Task: estimate the r2SCAN on r2SCAN+rVV10 geometries result for an O atom (bonded to O and Si of the surface) of reacted atomic O (turned into HO2 (with OH from the slab, on Si)) on α-SiO₂(0001) (quartz) with 9.7 geminal Si–OH groups per nm² (surface concentration Γ = 0.70 nm⁻²) (remark: other products may be lower; less sure, as electrons probably drifted into a level that the hole pulls down).
Answer: atoms-in-molecules (AIM) charge on O with the core vacancy present and its charge counted -0.42 e and adsorbate's uptake of Bader electrons in response to core ionisation (overstates the charge transfer) 0.61

Q: What does HSE06 give for W on Sn's site in alpha-SnO (space group P4/nmm)?
A: The minimum W–O interatomic distance in charge state +2 is 1.88 Å and the off-centre displacement of the W atom at charge +2 is 0.52 Å.

Task: estimate the r2SCAN+rVV10 result for the reaction MoO2(acac)2 → C10H13MoO6* + H* (by C-H scission; MoO2(acac)2 = bis(acetylacetonato)dioxomolybdenum) at a full inhibitor layer of acetic acid (bound by AcOH → C2H3O* + O* + ½ H2; 3.9 per nm²) on Mo (110), bare (surface cell area 1.54 nm²).
Answer: transition-state C–H distance (reacting atoms) 1.68 Å, transition-state H–Mo distance (reacting atoms) 1.80 Å and transition-state C–Mo distance (reacting atoms) 2.49 Å

Task: estimate the ωB97X-D3(BJ) result for gaseous YCl3(C2H4)⁻ (doublet, anion of: trichloro(ethylene)yttrium).
Answer: ZPE 1.451 eV

Q: What does ωB97X-D3(BJ) give for gaseous Re(O)Me (name: methyloxorhenium)?
A: The Re–O distance is 1.662 Å, the Re–C distance is 2.055 Å and the bond angle ∠(C–Re–O) is 123 °.

Task: estimate the r2SCAN+rVV10 result for planar-constrained hexagonal h-GaN with 41.7% of the cations replaced by Sc (in-plane lattice fixed to that of wurtzite (0001) at -2% biaxial strain, one Ga₂₈Sc₂₀N₄₈ special quasirandom structure) (remark: not checked against measurements).
Answer: unit-cell edge length a 3.266 Å and c 4.950 Å

Q: What does GGA-PBEsol give for Mo at the Σ11 (113)[11̄0] symmetric tilt grain boundary of fcc Rh (one solute per 0.84 nm² of boundary area) (remark: the same calculation in r2SCAN missed its lab check)?
A: The solute segregation energy to the lowest-energy site from a substitutional site in bulk Rh (negative if bound) is -0.01 eV.

Task: estimate the ωB97M-V//ωB97X-D3(BJ) result for the gas-phase dissociation IrCp(PH3)⁻ → Ir(PH3)⁻ + Cp (remark: not checked against measurements; a ground state's spin is unsure).
Answer: E_diss at 0 K 3.58 eV

Q: What does LC-ωPBE-D3(BJ)/SMD//B3LYP-D4 give for the aqueous cleavage of the Si-C bond of Si(OH)3-CH=CH2 (a cluster model of a low-k film, as made or after a plasma) by HF2⁻ (3 extra explicit H2O, [etchant] = 1 M, associative pathway) (remark: this method missed its lab check)?
A: The Gibbs energy change ΔG for forming the prereaction complex from the separated reactants at 25 °C is 13.8 kJ/mol, the free energy of the Si–F bond-forming transition state TS1 relative to the isolated reactants at 25 °C is 62.8 kJ/mol, the Gibbs free energy of the intermediate (adduct) relative to the separated reactants at 25 °C is 38.7 kJ/mol, the ΔG_TS2 relative to the free reactants (Si-C breaking with H transfer, T = 25 °C) is 129.7 kJ/mol and the ΔG of the product complex vs. separated reactants (25 °C) is -83.1 kJ/mol.

Task: estimate the r2SCAN+rVV10 result for Pca2₁ Hf₀.₅Zr₀.₅O₂ with In on 6.25% and Ta on 6.25% of the cation sites (zero pressure, one Hf₁₄Zr₁₄In₂Ta₂O₆₄ SQS).
Answer: tr(ε^S)/3 (static, relative) 23.1, static dielectric constant along the long a axis at fixed strain 20.2, κ along b (static, fixed strain) 25.0 and ε33^S (static, polar axis c) 24.0

Q: What does transition-state theory on r2SCAN+rVV10 give for H2 adsorbed on hydroxylated monoclinic ZrO2(-111), with 4.5 bridging OH per nm², carrying the product of O-H* + MoO2Cl2 → O-MoO2Cl* + HCl (1.33 nm² surface unit cell, gas-phase pressure of 10 Pa) (remark: not checked against measurements; the precursor's own reaction is doubtful)?
A: The log₁₀ of the equilibrium fractional surface coverage of the undissociated molecule at 250 °C, reactions excluded is -7.9.

Task: estimate the r²SCAN result for an O atom (bonded to 3 In and 1 Ga; 2.74 Å from the defect) at interstitial H (charge +1; as a hydroxyl; nearest metals Ga at 2.3 Å, In at 2.5 Å, In at 2.8 Å, In at 3.1 Å and Zn at 3.2 Å) in amorphous InGaZnO4 (cooled at 3 K/ps) (remark: such values missed their lab check; a learned potential made the glass).
Answer: ¹⁷O quadrupole coupling constant (C_Q) -1.74 MHz and electric field gradient asymmetry parameter 0.80

Q: What does r2SCAN ΔSCF on r2SCAN+rVV10 geometries give for a surface N atom (bonded to 2 H and Si, and to Hf of the adsorbate; donating an H bond to N; 0.2 Å above the adsorbate-free surface's top heavy atom) beside the adsorbed product of the step N-Hf(NEtMe)3* + N2H4 → N-Hf(NEtMe)2(NHNH2)* + HNEtMe (earlier: Hf(NEtMe)4 binds at N-H and loses NEtMe as HNEtMe) on β-Si₃N₄(0001) (6.0 NH₂/nm², 6.0 NH/nm²) (surface concentration Γ = 0.67 nm⁻²) (remark: its lab check passed, but had no case like this; the product may have lower forms)?
A: The N 1s XPS binding energy referred to the vacuum level of the surface before adsorption and calibrated to a single measured peak is 402.21 eV, the N 1s relative binding energy (substrate line set to zero) is 1.79 eV, the N 1s core-level shift excluding final-state screening, relative to the same line of the substrate is 1.17 eV and the final-state term of ΔEB(N 1s) relative to the substrate peak is 0.62 eV.

Q: What does r2SCAN+SOC + Boltzmann transport with a constant mean free path give for Ta₅N₆ (space group P6₃/mcm) (geometry optimized at the r²SCAN level) (remark: the same calculation in r2SCAN missed its lab check; a component's sign depends on the scattering that is assumed)?
A: The ordinary Hall coefficient for B ∥ a and ωcτ ≪ 1 at 295 K (RH < 0 for electrons) is -6.76 ×10⁻¹⁰ m³/C, the ordinary Hall resistivity per unit field ρH/B at 295 K for weak B along c (negative for electron-like conduction) is -0.040 ×10⁻¹⁰ m³/C and the ordinary Hall effect (OHE) coefficient averaged over orientations at 295 K (weak field, negative for electrons) is -4.52 ×10⁻¹⁰ m³/C.

Q: What does transition-state theory on HSE06-D3(BJ) on r2SCAN+rVV10 geometries give for one He atom on free-standing pristine monolayer 1T-PtSe2 (remark: not checked against measurements; bonds of the sheet break open; rough, by a factor of ten or more; no tunnelling)?
A: The log10(rate/s⁻¹) for single-pore barrier crossing from the gas (p = 1 bar, T = 25 °C) is -68.1 and the log10(rate/s⁻¹) for single-pore barrier crossing from the gas (p = 1 bar, T = 400 °C) is -26.4.

Q: What does CCSD(T)//PBE0-D3(BJ) give for the gas-phase reaction Pt(MeCp)(CH3)3 → Pt(MeCp)(CH3)2 + CH3 (remark: not checked against measurements)?
A: The ΔrH(298 K) is 226.8 kJ/mol.